DFT results

HSE06 gives NaSc7V7O28(ClO4) (Fmm2, No. 42) a calculated band gap of 4.41 eV. r2SCAN gives TaRhTe2 (P2/c) a calculated band gap of 0.00 eV. HSE06 predicts that BiTcO5 (P-1) has a calculated band gap of 2.73 eV. HSE06+D3 gives CsZn2AlTe4 (P3221) a calculated band gap of 2.11 eV.